{"formula": "KRhTe₂ (potassium rhodium telluride)", "sg": "No. 164", "case": "substitutional cobalt impurity at the rhodium site, 1 out of 9", "xc": "r2SCAN", "cell parameter a [angstrom]": 4.083, "lattice constant c [angstrom]": 7.776, "mean dopant–neighbour distance over the 6 closest atoms [angstrom]": 2.635, "ΔV_atom/V_atom [%]": -0.671}
{"formula": "NiSi (nickel silicide)", "sg": "No. 59", "case": "substitutional tin impurity at the silicon site, 1 out of 16", "xc": "r2SCAN", "cell parameter a [angstrom]": 3.157, "lattice constant b [angstrom]": 3.157, "lattice constant c [angstrom]": 4.695, "mean dopant–neighbour distance over the 6 closest atoms [angstrom]": 2.498, "ΔV_atom/V_atom [%]": 3.487}
{"formula": "L12 Pd3Sn", "sg": "Pm-3m", "case": "Ni substituting for Pd, 8.33% Ni", "xc": "r2SCAN", "cell parameter a [angstrom]": 3.980, "mean dopant–neighbour distance over the 12 closest atoms [angstrom]": 2.781, "ΔV_atom/V_atom [%]": -1.564}
{"formula": "Ti₂C (titanium carbide)", "sg": "No. 141", "case": "substitutional vanadium impurity at the titanium site, 1 out of 16", "xc": "r2SCAN", "cell parameter a [angstrom]": 6.074, "lattice constant c [angstrom]": 8.593, "mean dopant–neighbour distance over the 3 closest atoms [angstrom]": 2.007, "ΔV_atom/V_atom [%]": -1.027}
{"formula": "Ti₅In₂As (titanium indium arsenide)", "sg": "No. 69", "xc": "r2SCAN", "cell parameter a [angstrom]": 5.793, "lattice constant b [angstrom]": 5.794, "lattice constant c [angstrom]": 16.46, "density [g cm⁻³]": 6.539, "avg. NN distance r_NN [angstrom]": 2.807, "average distance from As to its 12 nearest neighbors [angstrom]": 2.817}
{"formula": "Ga4AlP2Sb3", "sg": "Cm", "case": "N substituting for P (next to 1 Al and 3 Ga), 1 in 6", "xc": "r2SCAN", "cell parameter a [angstrom]": 7.133, "lattice constant b [angstrom]": 4.119, "lattice constant c [angstrom]": 16.95, "mean dopant–neighbour distance over the 4 closest atoms [angstrom]": 2.116, "ΔV_atom/V_atom [%]": -3.081}
{"formula": "Nb3B2", "sg": "P4/mbm", "case": "Lu substituting for Nb (6-fold site), 8.33% Lu", "xc": "r2SCAN", "cell parameter a [angstrom]": 6.248, "lattice constant c [angstrom]": 3.317, "mean dopant–neighbour distance over the 6 closest atoms [angstrom]": 2.548, "ΔV_atom/V_atom [%]": 2.001}
{"formula": "Ga₅AlP₅Sb", "sg": "No. 25", "xc": "r2SCAN", "cell parameter a [angstrom]": 3.935, "lattice constant b [angstrom]": 3.939, "lattice constant c [angstrom]": 16.72}
{"formula": "YP5", "sg": "P21/m", "case": "Sr substituting for Y, 1 in 6", "xc": "r2SCAN", "cell parameter a [angstrom]": 4.984, "lattice constant b [angstrom]": 9.471, "lattice constant c [angstrom]": 5.408, "mean dopant–neighbour distance over the 8 closest atoms [angstrom]": 3.131, "ΔV_atom/V_atom [%]": 1.400}
{"formula": "FrKAg₂Te₂ (francium potassium silver telluride)", "sg": "No. 164", "case": "substitutional chlorine impurity at the tellurium site, 1 out of 8", "xc": "r2SCAN", "cell parameter a [angstrom]": 4.865, "lattice constant c [angstrom]": 10.39, "mean dopant–neighbour distance over the 3 closest atoms [angstrom]": 3.000, "ΔV_atom/V_atom [%]": 0.315}
{"formula": "CaB₄O₇", "sg": "No. 31", "case": "substitutional magnesium impurity at the calcium site, 1 out of 4", "xc": "HSE06", "cell parameter a [angstrom]": 10.61, "lattice constant b [angstrom]": 4.363, "lattice constant c [angstrom]": 4.184, "mean dopant–neighbour distance over the 5 closest atoms [angstrom]": 2.244, "ΔV_atom/V_atom [%]": -0.131}
{"formula": "Ba₇Bi₃O₂ (barium bismuth oxide)", "sg": "No. 139", "case": "substitutional tungsten impurity at the bismuth site (9-fold site), 1 out of 6", "xc": "r2SCAN", "cell parameter a [angstrom]": 5.345, "lattice constant c [angstrom]": 29.37, "mean dopant–neighbour distance over the 9 closest atoms [angstrom]": 3.484, "ΔV_atom/V_atom [%]": -1.647}
{"formula": "TiHf₄NbC₆ (titanium hafnium niobium carbide)", "sg": "No. 156", "case": "substitutional nitrogen impurity at the carbon site (site 1 of 6), 1 out of 24", "xc": "r2SCAN", "cell parameter a [angstrom]": 3.227, "lattice constant c [angstrom]": 15.78, "mean dopant–neighbour distance over the 6 closest atoms [angstrom]": 2.308, "ΔV_atom/V_atom [%]": -0.285}
{"formula": "ordered Mg₂Si₀.₂₅Sn₀.₇₅", "sg": "No. 221", "case": "substitutional gallium impurity at the tin site, 1 out of 6", "xc": "r2SCAN", "cell parameter a [angstrom]": 6.619, "mean dopant–neighbour distance over the 8 closest atoms [angstrom]": 2.786, "ΔV_atom/V_atom [%]": -1.669}
{"formula": "ordered Sn₀.₃₇₅Ge₀.₃₁₂₅Si₀.₃₁₂₅", "sg": "No. 156", "case": "substitutional aluminum impurity at the germanium site (site 1 of 5), 1 out of 15", "xc": "r2SCAN", "cell parameter a [angstrom]": 4.185, "lattice constant c [angstrom]": 27.72, "mean dopant–neighbour distance over the 4 closest atoms [angstrom]": 2.569, "ΔV_atom/V_atom [%]": 0.099}
{"formula": "Mg-Ta-Ru-Co compound MgTaRuCo", "sg": "No. 216", "xc": "PBEsol", "cell parameter a [angstrom]": 6.081}